Computed values

At the r2SCAN+rVV10 level, orthorhombic SnGeS2 [Pmc2_1, orthorhombic] (3 + 3 superlattice) shows an average distance from Ge to its 3 nearest neighbors of 2.432 Å.
According to r²SCAN, YGaGe [P2/c] (2 + 2 superlattice) has an average distance from Ge to its 3 nearest neighbors of 2.516 Å and an average distance from Ga to its 3 nearest neighbors of 2.492 Å.